[ωB97X-D3(BJ)] gaseous Zr(NH2)(NMe2)2⁺, singlet, cation of: amidobis(dimethylamido)zirconium: zero-point energy = 5.178 eV
[DD-r²SCAN] monoclinic hafnia, F–vacancy complex (F(O)–V(O)), at O sites with 4 Hf neighbors (average 2.20 Å) and 3 Hf neighbors (average 2.08 Å), spin moment 1 μB in the +2 charge state and 0 μB in the +1 charge state, with the +2 charge state in a metastable structure (remark: the pair isn't bound at some charges; such values missed their lab check): luminescence band width at 0 K for capture of an electron by the defect with charge +2 = 0.49 eV
[ωB97M-V/C-PCM//B3LYP-D4] aqueous reaction Si(OH)2(OSiH3)(CH(CH3)2) + H2O → Si(OH)3(CH(CH3)2) + SiH3(OH), 1 M in pure H2O, no dissociation, no explicit solvent waters (remark: checked against only a few measurements): free energy of reaction ΔGr (T = 25 °C) = 7.9 kJ mol⁻¹
[DFT-PBEsol] C14 Laves phase LuOs₂, crystal structure from r2SCAN: (ρ₀λ)_a, constant mean free path = 15.2 ×10⁻¹⁶ Ω m², ρ₀λ product along c (constant mean free path approximation) = 6.30 ×10⁻¹⁶ Ω m², resistivity scaling figure of merit ρλ (constant-λ approximation, from orientation-averaged σ) = 10.3 ×10⁻¹⁶ Ω m²
[r²SCAN + T-matrix and Boltzmann transport] zinc-blende InAs in F-43m, Ti on In's site, charge +1, no free-carrier scattering, 1e20 defects/cm³ (remark: this method missed its lab check on dopants that give free carriers; the defect's scattering is probably a little low; the host's gap nearly or wholly closes in this functional): κ_lat at 300 K with boundary scattering (L = 20 nm) = 2.81 W/m·K, κ_lat at 300 K with boundary scattering (L = 100 nm) = 5.67 W/m·K, κ_lat at 300 K with boundary scattering (L = 1000 nm) = 10.6 W/m·K
[r²SCAN+rVV10] Si₂O≡Si• centre near the interface of SiO₂ on Si₀.₇₅Ge₀.₂₅(001) pseudomorphically strained to Si, 0.7 Å into the Si0.75Ge0.25 from interface 2, total charge 0, reaction: Si• + H2 → Si-H + H (remark: one path at one site in one model; the released atom ends up bonded, not free; the same calculation in HSE06 missed its lab check): ΔE‡ (forward) = 0.43 eV, activation energy for the reverse reaction, Ea,r = 0.47 eV, energy difference between final and initial states, E_f − Ei = -0.04 eV
[r²SCAN+rVV10] MoCl5 adsorbed on α-cristobalite SiO2(101) with 4.9 single silanols per nm², coverage 0.61 per nm², intact: Q_Bader(adsorbate), net = -0.05 e, adsorption-induced vacuum level shift = 0.06 eV, size of the Hirshfeld-partitioned spin moment on the adsorbed species = 0.98 Bohr magnetons
[HSE06-D3(BJ)//r²SCAN+rVV10] Si(100)-(2×1), with one OH and one H on each dimer, and every OH on the same side of the row, etch step (*Si)2(*SiH)Si(OH) + H2O(g) → (*Si)(*SiH)Si(OH)2 + *SiH (H2O breaking the Si-Si back bond), 1.18 nm² cell (remark: r2SCAN+rVV10 missed its lab check on barriers): intrinsic activation energy (relative to the adsorbed reactant) = 1.65 eV, energy of the transition state relative to the isolated reactants = 0.99 eV, backward reaction barrier = 1.39 eV
[scalar-relativistic r²SCAN] Se + Kr system (two neutral atoms in free space), best candidate found for the electronic ground state: energy difference ΔE between the second-lowest and lowest electronic configurations found at a separation of 2.4 Å = 0.21 eV, energy difference ΔE between the second-lowest and lowest electronic configurations found at a separation of 2.6 Å = 0.48 eV, energy difference ΔE between the second-lowest and lowest electronic configurations found at a separation of 2.8 Å = 0.68 eV, energy difference ΔE between the second-lowest and lowest electronic configurations found at a separation of 3 Å = 0.41 eV, energy difference ΔE between the second-lowest and lowest electronic configurations found at a separation of 3.25 Å = 0.21 eV, energy difference ΔE between the second-lowest and lowest electronic configurations found at a separation of 3.5 Å = 0.10 eV
[RPBE//rev-vdW-DF2] CH₂CC adspecies on the Si termination of Mo₅Si₃(110) (remark: the same calculation in rev-vdW-DF2 missed its lab check): formation energy referenced to gas-phase CH₄ and H₂ = 4.94 eV
[DFT-r2SCAN] PdAl in P2₁3, No. 198, Pd-on-Al antisite defect: relaxation volume V_rel calculated with a supercell of 216 lattice sites = 3.2 Å³, minimum interatomic distance between the defect atom and Pd = 2.71 Å, Q_Bader(Pd), defect atom = -0.49 e
[r²SCAN with spin–orbit coupling + Boltzmann transport with a constant mean free path] Rh3Ga5 in P-1, r2SCAN structure, axes a < b < c (remark: not checked against measurements): three-axis average of the transverse orbital MR at a field-mean free path product of 100 T nm = 2.2 %, three-axis average of the transverse orbital MR at a field-mean free path product of 1000 T nm = 71 %, longitudinal orbital magnetoresistance Δρ/ρ at Bℓ = 100 T nm, averaged over three axes = 0.74 %, longitudinal orbital magnetoresistance Δρ/ρ at Bℓ = 1000 T nm, averaged over three axes = 17 %
[r²SCAN+rVV10] O2 adsorbed on amorphous Al2O3 with 7.2 F per nm², coverage 0.90 per nm², intact (remark: one small patch, and a learned potential made the glass; the surface is metastable, as it has a lower form): Q_Bader(adsorbate), net = 0.00 e, adsorption-induced vacuum level shift = -0.30 eV, size of the Hirshfeld-partitioned spin moment on the adsorbed species = 1.95 Bohr magnetons
[r²SCAN+rVV10//rev-vdW-DF2] surface reaction CH₃CH₂C_ads → CH₃CHC_ads + H_ads on single-crystal Ni(111) (remark: the same calculation in rev-vdW-DF2 missed its lab check): transition-state energy relative to the adsorbed reactant = 0.74 eV
[rev-vdW-DF2] reaction AlCpCl2* → AlCl2* + (Cp)* on Al-terminated γ-TiAl(110) (remark: this method missed its lab check): transition-state energy relative to the adsorbed reactant = 0.39 eV, transition-state level on the energy profile, with the gas-phase reactant as zero = -1.64 eV
[LAK on r²SCAN geometries] amorphous InGaZnO₄ with a low mass density of 4.75 g cm⁻³, O atom (neighbours Ga at 1.77 Å (which has 4 O), Ga at 1.79 Å (4 O); 2.46 Å from the defect) at an O vacancy (charge 0; the missing O was bonded to 1 In, 2 Ga and 1 Zn; nearest metals Ga at 1.6 Å, In at 2.1 Å, Ga at 2.2 Å, Zn at 2.5 Å and Ga at 2.9 Å) (remark: such values missed their lab check; a learned potential made the glass): ¹⁷O quadrupole coupling constant (C_Q) = -5.33 MHz, asymmetry ηQ of the quadrupole coupling tensor = 0.34
[r²SCAN+rVV10] Ga-substituted Al₀.₆₇Sc₀.₃₃N in the zinc blende structure, with a Ga cation site fraction of 16.7%, relaxed lattice parameters and positions (zero stress), one Al₂₄Sc₁₆Ga₈N₄₈ SQS, no configurational averaging: V per cation = 23.57 Å³
[r²SCAN+rVV10//rev-vdW-DF2] SiHI₃/δ-Ni₂Si(100) (Ni-terminated, axes b < a < c) (remark: the same calculation in rev-vdW-DF2 missed its lab check; some starts fell apart, so it may be short-lived): surface binding energy of the adsorbate, Eb (negative if bound) = -2.61 eV, formation energy relative to HI(g), SiH₄(g) and H₂(g) = -4.71 eV
[DFT (LDA)] Co substituting for Al at the Σ3 (111)[1-10] symmetric tilt grain boundary in CsCl-type NiAl, number of solute atoms per unit GB area = 7.04 nm⁻²: moment on the Co solute atom = 1.26 Bohr magnetons
[RPBE] tantalum trialuminide (Al₃Ta) in I4/mmm, No. 139, native Ta interstitial, Al3Ti-type structure (remark: the same calculation in r2SCAN missed its lab check on diffusion in compounds; its lowest form is Ta on Al's site plus Al interstitial): Esp − E_unrec (∥ c), saddle point minus unreconstructed defect = 0.69 eV
[optB88-vdW//rev-vdW-DF2] atomic F adsorbed on Si-terminated tetragonal MoSi2(112) precovered with 9.7 F per nm², A = 1.24 nm² (remark: the same calculation in rev-vdW-DF2 missed its lab check on clean surfaces; the surface itself rearranges; may include a further rebuilding of the surface): surface binding energy of the adsorbate, Eb (negative if bound) = -4.80 eV, shift in adsorption energy vs. the clean surface (positive if weaker) = 0.79 eV
[PBEsol + Boltzmann transport] MgNiGe in Pnma (remark: the same calculation in r2SCAN missed its lab check): a-axis phonon-limited resistivity at 373 K = 37.0 μΩ cm, phonon-limited electrical resistivity along b at 373 K = 16.0 μΩ cm, electrical resistivity due to phonon scattering at 373 K, current along c = 21.3 μΩ cm, direction-averaged phonon-limited resistivity at 373 K = 21.9 μΩ cm
[DFT-PBEsol] Al₃Hf in I4/mmm, No. 139, Al_Hf-V_Hf pair, Al3Ti-type structure (remark: the same calculation in r2SCAN missed its lab check on diffusion in compounds; its lowest form is 2 × Hf vacancy plus Al interstitial): migration barrier in the basal plane = 2.92 eV, Q⊥c (formation plus migration), stoichiometric crystal at 300 °C = 6.50 eV, migration energy in the basal plane, referenced to the lowest-energy metastable state on the migration path = 2.61 eV, migration energy Em (∥ c) = 4.51 eV, activation energy for diffusion along c (formation + migration), stoichiometric crystal at 300 °C = 8.09 eV, Em (∥ c) from the lowest metastable minimum on the path = 4.20 eV
[r²SCAN + transition-state theory with r²SCAN vibrations] the Ru vacancy on Ru/Si-terminated CsCl-type RuSi(211), ideal cut (remark: this method missed its lab check on pure metals' adatoms; a lower path may exist; may include the magnetism of the slab's underside; uses lower magnetic states in which it wasn't relaxed; this ideal face wouldn't be stable in equilibrium; an unusually large prefactor, for which the harmonic approximation is untested): log10 D of the defect itself, not weighted by its concentration, in cm²/s at 300 °C across [01-1] = -27.3